First-principles data

At the DFT (PBEsol) level, WHf3O8 in Immm shows an energy of formation of -3.09 eV/atom. According to HSE06 hybrid DFT, intermetallic CuInSn in F-43m, No. 216 has an energy of formation of -0.03 eV/atom. According to SevenNet-l3i5 (machine-learned potential), the ruthenium boride RuB2 in Pmmn, No. 59 has an energy of formation of -0.29 eV/atom. According to MACE-MPA-0 (machine-learned potential), Ag6PS6Sb in R3, No. 146 has an energy of formation of -0.12 eV/atom. According to r2SCAN meta-GGA, the niobium oxide Nb2O5 in Pnma, No. 62 (remark: doubtful: it includes the strain energy of another functional's geometry) has an energy of formation of -2.86 eV/atom. Experiment gives Nb2O5 (phase not stated) a formation enthalpy of -1905 kJ/mol, or -2.821 eV/atom (298 K). At the DFT (PBEsol) level, ordered PbGe0.2Sn0.8 in R3m, No. 160 shows an energy of formation of 0.21 eV/atom. At the rev-vdW-DF2 level, TaPt4S7Se3 in P3m1 shows an energy of formation of -0.54 eV/atom. At the HSE06 hybrid DFT level, GeIn2O5Zn in P3m1, No. 156 (remark: doubtful: it includes the strain energy of another functional's geometry) shows an energy of formation of -1.18 eV/atom. At the DFT (PBEsol) level, Co3Pt5 in Cmmm (spins ferromagnetic) shows an energy of formation of -0.06 eV/atom. At the r2SCAN meta-GGA level, BaNiO5PdY in P4mm, No. 99 shows an energy of formation of -2.14 eV/atom. According to DFT (PBEsol), D1a Ni4W has an energy of formation of -0.13 eV/atom. At the DFT (PBEsol) level, Ga3AuO6 in P-1 shows an energy of formation of -1.46 eV/atom.